At the MACE-MPA-0 (machine-learned potential) level, ZrHfGe₂Si₂ in C2, no. 5 shows a lowest zone-centre optic mode frequency (negative when imaginary) of 96.50 cm⁻¹. At the GGA-PBEsol level, GeSi₃ in R3m, no. 160 (under biaxial strain of -2% in the (0001) plane) shows a lowest zone-centre optic mode frequency (negative when imaginary) of 87.45 cm⁻¹. According to GGA-PBE, TaMoCo₂ in Cmmm, no. 65 has a lowest zone-centre optic mode frequency (negative when imaginary) of 57.26 cm⁻¹. At the PET-OMAD-S (machine-learned potential) level, BiSbSe₃ in C2, no. 5 shows a lowest zone-centre optic mode frequency (negative when imaginary) of 39.73 cm⁻¹. According to GGA-PBEsol, Ba2ZnMoO6 in Fm-3m has a lowest zone-centre optic mode frequency (negative when imaginary) of 107.5 cm⁻¹, an average high-frequency dielectric constant of 5.427, a directionally averaged long-wavelength refractive index of 2.329 and a birefringence (ne − no) of 0.000. According to GGA-PBE, ReO3-type WO₃ has a lowest zone-centre optic mode frequency (negative when imaginary) of -283.6 cm⁻¹. According to GGA-PBEsol, NaLiLu₂O₄ in I-4m2, no. 119 has a lowest zone-centre optic mode frequency (negative when imaginary) of 97.71 cm⁻¹ and an average high-frequency dielectric constant of 3.738. At the GGA-PBE level, Li₂O in Fm-3m, no. 225 (under biaxial strain of -1% in the (111) plane) shows a lowest zone-centre optic mode frequency (negative when imaginary) of 419.5 cm⁻¹. According to GGA-PBE, Ga₄PN₃ in P-43m, no. 215 has a lowest zone-centre optic mode frequency (negative when imaginary) of 147.4 cm⁻¹. At the r2SCAN+D3(BJ) level, wurtzite GaSb in P6₃mc, no. 186 shows a lowest zone-centre optic mode frequency (negative when imaginary) of 41.22 cm⁻¹. At the CHGNet 0.3.0 (machine-learned potential) level, wurtzite CuH shows a lowest zone-centre optic mode frequency (negative when imaginary) of 62.89 cm⁻¹. At the LDA level, 1T-PtS2 in P-3m1 (remark: doubtful: it relaxed to a cell whose proportions differ from the given one's by over 8%) shows a lowest zone-centre optic mode frequency (negative when imaginary) of 294.5 cm⁻¹. At the PBE+U level, MgZnO2 in P3m1 shows a lowest zone-centre optic mode frequency (negative when imaginary) of 138.6 cm⁻¹. According to MACE-MPA-0 (machine-learned potential), Mg₂Zn₃O₅ in R3m, no. 160 has a lowest zone-centre optic mode frequency (negative when imaginary) of 62.93 cm⁻¹. At the PBE+D3(BJ) level, Mg₃SnO₄ in Cmmm, no. 65 shows a lowest zone-centre optic mode frequency (negative when imaginary) of 104.3 cm⁻¹. At the PET-OMat-S (machine-learned potential) level, marcasite FeTe₂ shows a lowest zone-centre optic mode frequency (negative when imaginary) of 106.0 cm⁻¹. According to PBE+D3(BJ), WMoS₂Se₂ in P-6m2, no. 187 (under biaxial strain of -3% in the (0001) plane) has a lowest zone-centre optic mode frequency (negative when imaginary) of 35.07 cm⁻¹. According to PET-MAD-S 1.6 (machine-learned potential), In5PAs4 in R3m has a lowest zone-centre optic mode frequency (negative when imaginary) of 31.16 cm⁻¹. At the r2SCAN+rVV10 level, InGa₃TeSe₃ in P3m1, no. 156 (under biaxial strain of +1.5% in the (0001) plane) shows a lowest zone-centre optic mode frequency (negative when imaginary) of 17.99 cm⁻¹. According to PET-OMat-S (machine-learned potential), MgYGaSnN₄ in Pm, no. 6 has a lowest zone-centre optic mode frequency (negative when imaginary) of 100.3 cm⁻¹. According to GFN1-xTB (tight binding), AlW₆ in Fmmm, no. 69 has a lowest zone-centre optic mode frequency (negative when imaginary) of -71.44 cm⁻¹. According to PET-MAD-S 1.6 (machine-learned potential), L12 LaPd3 in Pm-3m (-3% biaxial strain in the (001) plane, other dimensions held) has a lowest zone-centre optic mode frequency (negative when imaginary) of 103.9 cm⁻¹. According to r²SCAN, GaSe in I4/mcm, no. 140 has a lowest zone-centre optic mode frequency (negative when imaginary) of -67.42 cm⁻¹. According to GFN1-xTB (tight binding), Ga4P3Sb in Amm2 (on the lattice of Ga4P3As) has a lowest zone-centre optic mode frequency (negative when imaginary) of 24.00 cm⁻¹.